Computed values

Task: estimate the r2SCAN result for rhombohedral Pu(BH$_4$)$_2$ (space group R$\bar{3}$m).
Answer: Pu 6d PDOS at E$_F$ (states/eV/Pu atom) 0.026, Pu 5f PDOS at E$_F$ (states/eV/Pu atom) 0.16, B 2p PDOS at E$_F$ (states/eV/B atom) 0.008 and H 1s PDOS at E$_F$ (states/eV/H atom) 0.001

Task: estimate the r2SCAN+rVV10 result for monoclinic TeSe$_2$ (space group C2).
Answer: energy separation between the two highest valence bands 0.03 eV

Q: What does r2SCAN+rVV10 shifted to the HSE06 gap give for hexagonal Rb$_2$K$_3$AgP$_2$ (space group P6$_3$/mmc)?
A: The long-wavelength limit of the optical refractive index n$_∞$ is 2.39, the ε$_∞$ is 5.70, the index of refraction n for 589 nm light is 3.15, the Δn(λ → ∞) is 0.465, the birefringence at a wavelength of 589 nm is 1.334 and the photon energy hν at the 1 per micron onset of direct absorption is 1.76 eV.

Q: What does r2SCAN give for Ag3GaAl4 (space group Pmn21)?
A: The bare Drude plasma energy is 5.18 eV, the lowest of the three principal unscreened plasma energies is 4.76 eV, the lowest volume plasmon energy E$_p$ is 12.68 eV, the −Re(ε)/Im(ε) at a wavelength of 633 nm is 0.87, the solar absorptance α$_s$ (opaque) is 21 % and the visible transmittance T$_{vis}$ at a film thickness of 10 nm is 13 %.

Q: What does r2SCAN give for orthorhombic LaNi$_4$In (space group Cmmm)?
A: The La 5d PDOS at E$_F$ (states/eV/La atom) is 0.42, the La 4f PDOS at E$_F$ (states/eV/La atom) is 0.038, the Ni 3d PDOS at E$_F$ (states/eV/Ni atom) is 0.50, the In 5s PDOS at E$_F$ (states/eV/In atom) is 0.028 and the In 5p PDOS at E$_F$ (states/eV/In atom) is 0.26.

Q: What does r2SCAN give for tetragonal Sr$_2$Cu$_4$Sn$_3$Ge (space group P$\bar{4}$m2)?
A: The 450 nm reflectance is 40 %, the 550 nm reflectance is 50 %, the 633 nm reflectance is 64 % and the 650 nm reflectance is 65 %.

Q: What does r2SCAN+rVV10 give for rhombohedral Bi$_2$GeS$_4$ (space group R$\bar{3}$m)?
A: The calculated a$_V$ (lowest direct gap) is 4.88 eV and the bulk modulus of elasticity is 35.6 GPa.

Task: estimate the r2SCAN+U result for RbV2MoO8 (space group P-1).
Answer: effective mass of electrons 2.10 m_0